Computed values

1. orthorhombic strontium zirconate [Pnma], ion: O, by: vacancy, directions: 1: a learned potential (on structures that it relaxed and DFT didn't) migration barrier for O by vacancies along the easiest path, by a learned potential 0.72 eV
2. Y3ScO6 [R-3], ion: O, by: vacancy, directions: 1: a learned potential (on structures that it relaxed and DFT didn't) migration barrier for O by vacancies along the easiest path, by a learned potential 0.92 eV